DFT results

With HSE06, we obtain for a silver-for-bismuth substitution in tetragonal Pt₅GaBi in No. 123 (1 out of 4) a DOS near EF (about ±0.4 eV) of 0.376 states/eV per atom. With r2SCAN, we obtain for hexagonal AuAg₂ in No. 189 a DOS near EF (about ±0.4 eV) of 0.258 states/eV per atom. With PBEsol, we obtain for a neutral vacancy on the zirconium sublattice (site 1 of 2) in hexagonal ZrCuGa in No. 187 (36-atom supercell) a DOS near EF (about ±0.4 eV) of 0.584 states/eV per atom. Calculations on rhombohedral Y₈CSe₃S₄ in No. 166 with HSE06 yield a DOS near EF (about ±0.4 eV) of 0.296 states/eV per atom. With MVS, we obtain for a neutral vacancy on the antimony sublattice (site 2 of 3) in tetragonal Ca₂Ni₃AgSb₄ in No. 115 (30-atom supercell) a DOS near EF (about ±0.4 eV) of 0.532 states/eV per atom. Calculations on a neutral Zr vacancy (next to 1 C and 5 N) in Zr5NbCN5 in P4/mmm (48-atom cell) with r2SCAN+D3(BJ) yield a DOS near EF (about ±0.4 eV) of 0.272 states/eV per atom. Calculations on Sb substituting for Se (next to 3 Zr) in Hf2ZrSe2Te4 in P3m1 (1 in 8) with HSE06+D3(BJ) yield a DOS near EF (about ±0.4 eV) of 0.138 states/eV per atom. Calculations on a barium-for-yttrium substitution (site 1 of 2) in monoclinic Y₆PAs₅ in No. 12 (1 out of 18) with r2SCAN+SOC yield a DOS near EF (about ±0.4 eV) of 0.147 states/eV per atom. With vdW-DF-cx, we obtain for Y substituting for W in D019 WIr3 in P63/mmc (16.7% Y) a DOS near EF (about ±0.4 eV) of 0.485 states/eV per atom. Calculations on W2Sn2Te5S3 in P1 with HSEsol yield a DOS near EF (about ±0.4 eV) of 0.340 states/eV per atom. Calculations on a tungsten-for-titanium substitution (7-fold site) in monoclinic Ti₂PdNiSi₄ in No. 6 (1 out of 8) with HSE06 yield a DOS near EF (about ±0.4 eV) of 0.316 states/eV per atom. Calculations on orthorhombic Ni₃AuIn₈ in No. 72 with SG4 yield a DOS near EF (about ±0.4 eV) of 0.472 states/eV per atom. With r2SCAN, we obtain for trigonal Ti₃TaNb₂Ru₆ in No. 164 a DOS near EF (about ±0.4 eV) of 1.044 states/eV per atom. With SOGGA, we obtain for a sulfur-for-oxygen substitution (site 2 of 2) in tetragonal Ba₂CaRuO₆ in No. 87 (1 out of 18) (remark: not the ground state) a DOS near EF (about ±0.4 eV) of 0.474 states/eV per atom, a degree of spin polarisation around EF of 38.42 %, a M_tot per cell of 4.509 μB and a largest atomic spin magnetic moment of 1.257 μB. With r2SCAN+SOC, we obtain for a neutral vacancy on the gold sublattice (site 1 of 4) in trigonal Au₄In₃Sb₃ in No. 156 (30-atom supercell) a DOS near EF (about ±0.4 eV) of 0.356 states/eV per atom. Calculations on an arsenic-for-tin substitution in trigonal Pd₆Sn₂P in No. 157 (1 out of 12) with optPBE-vdW yield a DOS near EF (about ±0.4 eV) of 0.300 states/eV per atom. Calculations on orthorhombic SrPdAuGa₂ in No. 67 with r2SCAN (remark: doubtful: this method may have relaxed the cell to another structure than the given one) yield a DOS near EF (about ±0.4 eV) of 0.457 states/eV per atom. Calculations on a neutral oxygen interstitial defect in tetragonal W₄Cr₅ in No. 139 (27-atom supercell) with r2SCAN yield a DOS near EF (about ±0.4 eV) of 0.670 states/eV per atom. Calculations on a neutral titanium-on-palladium antisite in tetragonal Ti₂PdAl₈ in No. 123 (44-atom supercell) with r2SCAN yield a DOS near EF (about ±0.4 eV) of 0.471 states/eV per atom. With HSE06, we obtain for Si substituting for Al in LaNiAl in P21/c (1 in 8) a DOS near EF (about ±0.4 eV) of 0.422 states/eV per atom. Calculations on monoclinic BaCaPdAg in No. 5 with r2SCAN+D3(BJ) yield a DOS near EF (about ±0.4 eV) of 0.465 states/eV per atom. Calculations on monoclinic Hf₄Pt₃Au in No. 6 with MS0 yield a DOS near EF (about ±0.4 eV) of 0.609 states/eV per atom. With BEEF-vdW, we obtain for tetragonal TiW₅Cu₂ in No. 115 a DOS near EF (about ±0.4 eV) of 1.028 states/eV per atom. With PBEsol, we obtain for CaNb2Ir2 in I4/mmm a DOS near EF (about ±0.4 eV) of 0.524 states/eV per atom.